{"formula": "Hf₂TiN₃", "sg": "I4/mmm, #139", "case": "Zr incorporated on the Hf sublattice (Zr_Hf), site fraction 1/10", "xc": "PET-MAD-S 1.6 (machine-learned potential)", "substitution energy E_sub [eV]": -0.03}
{"formula": "InGa4As5", "sg": "R3m", "case": "(11-20) surface, 4.1 Å film", "xc": "GGA-PBEsol", "average nearest-neighbor distance [Å]": 2.418, "slab thickness between the outermost nuclei [Å]": 2.889, "shortest interatomic distance d_min [Å]": 2.394}
{"formula": "PrCoMnSi2", "sg": "I-4m2", "xc": "PET-OMat-S (machine-learned potential)", "VRH shear modulus G [GPa]": 68.33, "Hill-averaged Young's modulus [GPa]": 169.4, "C11 [GPa]": 207.5, "C12 [GPa]": 66.89, "C13 [GPa]": 80.37, "C33 [GPa]": 126.4}
{"formula": "FeCo2Ni2", "sg": "C2/m", "case": "(100) surface, 3.5 Å film", "xc": "GGA-PBE", "remark": "doubtful: it includes the strain energy of another functional's geometry", "surface formation energy [J/m^2]": 2.87}
{"formula": "SiC₃", "sg": "Cc, #9", "xc": "GGA-PBE", "formation enthalpy [eV/atom]": 0.65}
{"formula": "Li2Ag", "sg": "R3m", "case": "(11-20) surface, 7.4 Å film", "xc": "MACE-MPA-0 (machine-learned potential)", "surface formation energy [J/m^2]": 0.56}
{"formula": "Pb3SSeTe", "sg": "P3m1", "case": "(11-20) surface, 4.3 Å film", "xc": "HSE06@PBE", "theoretical bandgap energy [eV]": 1.98}
{"formula": "CuSbPCl", "sg": "P3m1, #156", "xc": "PBEsol+D3", "remark": "doubtful: it includes the strain energy of another functional's geometry", "formation enthalpy [eV/atom]": -0.19}
{"formula": "C", "sg": "Fd-3m", "case": "neutral Li interstitial, 32-atom cell", "xc": "GGA-PBE", "maximum atomic displacement in the host lattice [Å]": 0.090}
{"formula": "half-Heusler MnNiAs", "xc": "LDA", "theoretical bandgap energy [eV]": 0.00}
{"formula": "Ni2AuInBi", "sg": "P3m1", "xc": "GGA-PBE", "density of states N(E) averaged over approximately EF ± 0.4 eV [states/eV per atom]": 0.450}
{"formula": "GaBAs₂", "sg": "R3m, #160", "case": "(112̄0)-oriented surface, film thickness 7.4 Å", "xc": "SCAN", "EA [eV]": 4.39}
{"formula": "Zr₂Ga", "sg": "I4/mcm, #140", "case": "(101)-oriented surface, film thickness 10.5 Å", "xc": "GGA-PBEsol", "surface formation energy [J/m^2]": 1.88}
{"formula": "GaAs", "case": "(110)-oriented surface, film thickness 16.0 Å", "observed": "bulk GaAs (zincblende, F-43m): band gap = 1.43 eV", "xc": "SCAN", "theoretical minimum direct energy gap [eV]": 1.090}
{"formula": "Mg₂CdZn₃O₆", "sg": "Cm, #8", "case": "neutral vacancy on the O sublattice (V_O) (site 6 of 6), calculated in a cell of 24 atoms", "xc": "HSE06@PBE", "theoretical largest eigenvalue gap in the neighborhood of the Fermi level [eV]": 1.429, "theoretical ε(lowest unoccupied) − ε(highest occupied) [eV]": 1.429}
{"formula": "SnGeSiN₄", "sg": "P2₁/m, #11", "xc": "r²SCAN", "theoretical largest eigenvalue gap in the neighborhood of the Fermi level [eV]": 1.977, "theoretical ε(lowest unoccupied) − ε(highest occupied) [eV]": 1.977}